r2SCAN+rVV10 predicts that the P42/nmc tetragonal modification of HfO2 (lattice-matched to the polar phase's (001) plane under -3% biaxial strain, in its own preferred orientation by energy) has a mean Bader charge of Hf of 2.73 e and a mean Bader charge of O of -1.37 e.